{"formula": "Zn2GaBiO6", "sg": "R3", "xc": "PBEsol", "C33 [GPa]": 235.8, "C44 [GPa]": 58.78, "Poisson's ratio (Voigt–Reuss–Hill average)": 0.328, "polycrystalline P-wave velocity [km s⁻¹]": 5.864, "polycrystalline transverse sound velocity [km s⁻¹]": 2.965, "Debye characteristic temperature from elastic data [K]": 444.2}